According to r²SCAN+rVV10, the band of the rock of CH3 bonded to C (mixed with the N-C stretch of CH2 bonded to C and N; C-C stretch of CH3 bonded to C; the 2nd highest in wavenumber of 3 such; one mode per cell) at the reacting site after the step O-H* + Hf(NEtMe)4 → O-Hf(NEtMe)3* + HNEtMe on alpha-cristobalite SiO2 (101) surface carrying 4.9 × 10¹⁴ single silanols/cm² (1.6 nm² cell) (remark: the product may have lower forms) has a participation of the named motion in the band of 22 %.